First-principles data

[PET-OMat-S (machine-learned potential)] TiVO₄ (space group Pc): lowest Γ-point phonon frequency excluding acoustic modes (imaginary reported as negative) = 43.18 cm-1
[PET-OMat-S (machine-learned potential)] FeMg3S8 (space group R-3): lowest Γ-point phonon frequency excluding acoustic modes (imaginary reported as negative) = 115.9 cm-1
[PBE] trigonal Te: lowest Γ-point phonon frequency excluding acoustic modes (imaginary reported as negative) = 82.14 cm-1
[PET-OMat-S+D3(BJ) (machine-learned potential)] BaCa₂PAs (space group P4mm): lowest Γ-point phonon frequency excluding acoustic modes (imaginary reported as negative) = 40.44 cm-1
[SevenNet-0 (machine-learned potential)] Ge-IV, at 3 GPa: lowest Γ-point phonon frequency excluding acoustic modes (imaginary reported as negative) = 45.37 cm-1
[PET-OMat-S (machine-learned potential)] Si₂CGe (space group P3m1): lowest Γ-point phonon frequency excluding acoustic modes (imaginary reported as negative) = 135.1 cm-1
[r²SCAN] wurtzite GaN: lowest Γ-point phonon frequency excluding acoustic modes (imaginary reported as negative) = 136.9 cm-1
[MACE-MPA-0 (machine-learned potential)] Sc2MoN2O2 (space group P-6m2): lowest Γ-point phonon frequency excluding acoustic modes (imaginary reported as negative) = -283.3 cm-1
[LDA] wurtzite CdS (space group P6₃mc), +1% biaxial strain in the (0001) plane: lowest Γ-point phonon frequency excluding acoustic modes (imaginary reported as negative) = 41.84 cm-1
[MACE-MPA-0 (machine-learned potential)] Cd₂Zn₂S₃Se (space group P3m1), +1.5% biaxial strain in the (0001) plane: lowest Γ-point phonon frequency excluding acoustic modes (imaginary reported as negative) = 19.52 cm-1
[PBE] ordered GaAs₀.₅Sb₀.₅ (space group P3m1), on the lattice of Al2AsSb: lowest Γ-point phonon frequency excluding acoustic modes (imaginary reported as negative) = 44.00 cm-1
[PBE] ScGaAl₂N₄ (space group P4mm), -1% uniaxial strain along [100]: lowest Γ-point phonon frequency excluding acoustic modes (imaginary reported as negative) = 146.6 cm-1
[PBE] ordered Sn₀.₂₅Si₀.₂₅Ge₀.₅ (space group Pmm2), at 4 GPa: lowest Γ-point phonon frequency excluding acoustic modes (imaginary reported as negative) = 53.96 cm-1
[PBE] SiC (space group P3m1), -1.5% biaxial strain in the (0001) plane: lowest Γ-point phonon frequency excluding acoustic modes (imaginary reported as negative) = 164.3 cm-1, mean high-frequency relative permittivity = 7.023; vs measured: unstrained SiC (3C, F-43m): electronic permittivity 6.52 (index squared extrapolated to zero photon energy, refractive index extrapolation)
[EAM (force field)] TiCu (space group P4/nmm), -1.5% biaxial strain in the (001) plane: lowest Γ-point phonon frequency excluding acoustic modes (imaginary reported as negative) = 168.0 cm-1
[MACE-MPA-0 (machine-learned potential)] LiAgGeO₃ (space group Pmm2): lowest Γ-point phonon frequency excluding acoustic modes (imaginary reported as negative) = 34.10 cm-1